DFT results

gaseous RuO4, name: ruthenium tetroxide | ωB97M-V//ωB97X-D3(BJ) (remark: spin-contaminated) | change in the cation's energy on relaxing from the neutral's geometry: -0.40 eV
an isolated pair of neutral O and Mg atoms, lowest electronic state found, head-on collision, by centre-of-mass energy | scalar-relativistic CCSD(T) (remark: not checked against measurements) | distance of closest approach (at 3 eV): 1.300 Å | distance of closest approach (at 10 eV): 1.158 Å | distance of closest approach (at 30 eV): 0.961 Å | distance of closest approach (at 100 eV): 0.674 Å | distance of closest approach (at 300 eV): 0.4763 Å | distance of closest approach (at 1000 eV): 0.3029 Å
InGaZnO4 (P2/m), Ga on Zn's site, Ga and Zn ordered in rows, charge +1 | r²SCAN (remark: such values missed their lab check) | initial-state O 1s binding-energy shift from the perfect crystal (one atom 1.9 Å from the defect's centre, the 3rd highest in value of 3 sorts there): 0.60 eV | initial-state O 1s binding-energy shift from the perfect crystal (mean over 2 atoms 1.9 Å from the defect's centre, the 2nd highest in value of 3 sorts there): 0.67 eV | initial-state O 1s binding-energy shift from the perfect crystal (one atom 1.9 Å from the defect's centre, the highest in value of 3 sorts there): 0.79 eV | initial-state O 1s binding-energy shift from the perfect crystal (one atom 2.3 Å from the defect's centre): 0.79 eV
Si(100)-(2×1), with one H on each dimer atom, ordered monolayer of the alkene C13H27N (Si-H* + R-CH=CH2 → Si-CH2CH2R*, R = 11-aminoundecyl), 3.38 molecules per nm², 2 per cell | rev-vdW-DF2 (remark: this kind of calculation missed its lab check; such tilts were far too large) | mean tilt of the tails from the surface normal: 56 degrees